Crystal	Space group	Case	Method	Energy difference ΔE with respect to the unstrained lattice [meV atom⁻¹]	Average in-plane stress (tensile positive) [GPa]
HfZrSi2O8	I-4m2	+2% biaxial strain in the (110) plane	GGA-PBEsol	8.384	6.317